DFT results

formula, method, remark, adatom-surface atom exchange rate per path at 25 °C [s⁻¹], adatom-surface atom exchange rate per path at 100 °C [s⁻¹], adatom-surface atom exchange rate per path at 250 °C [s⁻¹], adatom-surface atom exchange rate per path at 400 °C [s⁻¹]
single Ru adatom on Cu(100) with 0.25 ML Co substituted into the top layer, transition-state theory on r²SCAN+rVV10 with PBEsol's prefactor, "not checked against measurements; the added element's arrangement is assumed; the prefactor is assumed, and may be tenfold off", 0.11, 59, 77000, 4.1e+06
Al adatom on Mo(211), transition-state theory on RPBE with r²SCAN+rVV10's prefactor, "the same calculation in r2SCAN+rVV10 missed its lab check on barriers; the prefactor is assumed, and may be tenfold off", 6.7e-14, 1e-08, 0.0085, 16
a single Ag adatom on Al(100), transition-state theory on PBEsol with r²SCAN+rVV10's prefactor, "the same calculation in r2SCAN+rVV10 missed its lab check on barriers; the prefactor is assumed, and may be tenfold off", 520000, 1.2e+07, 4.2e+08, 3e+09
In adatom on Pt(100), transition-state theory on r²SCAN+rVV10, "this method missed its lab check on barriers; the prefactor is assumed, and may be tenfold off", 37, 6100, 2.1e+06, 5.4e+07
isolated Ni adatom on Au(111) under 1.5% biaxial tensile strain, transition-state theory on RPBE with r²SCAN+rVV10's prefactor, "not checked against measurements; the prefactor is assumed, and may be tenfold off", 300000, 7.9e+06, 3.3e+08, 2.6e+09
Zr adatom on Pd(100), transition-state theory on RPBE with PBEsol's prefactor, "the same calculation in r2SCAN+rVV10 missed its lab check on barriers; the program warned about an electronic state; the slab's magnetism may be an artefact; the prefactor is assumed, and may be tenfold off", 1.3e+06, 2.5e+07, 7e+08, 4.5e+09
Bi adatom on Fe(100), transition-state theory on r²SCAN+rVV10 with RPBE's prefactor, "this method missed its lab check on barriers; the prefactor is assumed, and may be tenfold off", 4.8e-13, 4.4e-08, 0.020, 28
a single Ag adatom on Ir(110), transition-state theory on PBEsol, "the same calculation in r2SCAN+rVV10 missed its lab check on barriers; the prefactor is assumed, and may be tenfold off", 4.5e-13, 4.1e-08, 0.018, 25
W adatom on Ta(100), transition-state theory on r²SCAN+rVV10, "this method missed its lab check on barriers; the prefactor is assumed, and may be tenfold off", 1.3e-23, 1.6e-16, 2e-08, 0.00063